Simulation summary

According to VASP (PBEsol with hybrid band edges), germanium containing 10^20.5 gallium atoms per cm³ and grown at 750 °C has a log₁₀(p/cm⁻³) of 20.50.
At the DFT-r2SCAN level, Ga₂Zr (space group Cmcm, no. 63) shows a shear modulus G of 55 GPa and an elastic modulus (E) of 142 GPa.
At the HSE (25% exact exchange in Si, 33% in Ge) level, germanium–silicon containing 35% silicon and 10^19.4 gallium atoms/cm³, annealed at 650 °C following growth at 850 °C in a hydrogen ambient of 10^−1.5 bar shows an acceptor energy level of 0.0244 eV.
According to DFT-r2SCAN, AlGa₂Ni₃ (space group Cmcm, no. 63) has a theoretical density of 8.00 g/cm³, an energy relative to competing phases of 24 meV/atom, a cohesive energy Ec of 4.34 eV per atom and a DOS(EF) of 0.40 per eV per atom.
At the DFT-r2SCAN level, Au2CuAl (space group Fm-3m) shows a theoretical density of 13.31 g/cm³, an energy relative to competing phases of -2 meV/atom, a cohesive energy Ec of 3.84 eV per atom and a DOS(EF) of 0.25 per eV per atom.
According to DFT-r2SCAN, Ca2IrTaO6 (space group R-3) has a theoretical density of 7.68 g/cm³, an energy relative to competing phases of 67 meV/atom and a cohesive energy Ec of 6.28 eV per atom.
According to our DFT code (r2SCAN), a 4H-SiC crystal grown at 1425 °C (anion share 0.8) with Ga incorporated at 10^17 cm⁻³ has a log₁₀(p/cm⁻³) of 16.60.
At the r2SCAN+rVV10 level, Ba₃InN (space group Pm3̄m, no. 221) (without spin polarization) shows an E_form of -0.53 eV per atom.
According to r2SCAN+rVV10, La4Th2C3 (space group P-3m1) has a magnetization M of 0.09 μB/atom.
According to r2SCAN+rVV10, CeO₄Th (space group P4/mmm, no. 123) has a magnetization M of 0.00 μB/atom.
At the DFT code (PBEsol) level, In2O3: In2O3 with 1 Ga, 1 O and 1 H added, and 1 In removed, in charge state +1, structure cf05d5 shows an E − E_start of 0.14 eV.
According to DFT-r2SCAN, a (211) slab of cubic rhenium trioxide has a WF of 5.84 eV. In experiments on ReO3 (Pm-3m), the work function is 6.75 eV (polycrystalline thin film).